Calculated properties

WC predicts that trigonal SnSi5C6 (P31m) has a volume of 11 Å³/atom.

vdW-DF-cx predicts that rhombohedral ordered CdI1.5Cl0.5 (R-3m) (under biaxial strain of +1.6% in the (0001) plane) has an electron effective mass of 0.44 m_e.

r²SCAN predicts that cubic ordered KTa0.5Nb0.5O3 (Fm-3m) has a density of 5.842 g/cm³, a mean distance to the nearest neighbour of 2.161 Å, a lattice constant a of 7.987 Å and a mean distance from the K site to its 3 nearest neighbours of 2.824 Å.

LDA predicts that zinc-blende GaAs (F-43m) (+4.5% shear strain between [110] and [001]) has an energy relative to the unstrained cell of 8.030 meV/atom and a shear stress of 2.538 GPa.

HSE06@PBE predicts that a nanosheet of MoSSe has a computed band gap of 2.1 eV.

SevenNet-0 (machine-learned potential) predicts that rhombohedral Pb2OTe (R-3m) has a volume of 26 Å³/atom.

GGA-PBE gives tetragonal MgZrO3 (I4/mcm) a density of 4.276 g/cm³, a mean distance to the nearest neighbour of 2.123 Å, a lattice constant a of 5.626 Å, a lattice constant c of 8.024 Å and a mean distance from the Zr site to its 6 nearest neighbours of 2.079 Å.

GGA-PBE gives a nanosheet of BiSbSe3 (uniaxially strained by -1% along a shortest lattice vector) an ionization potential of 5.7 eV.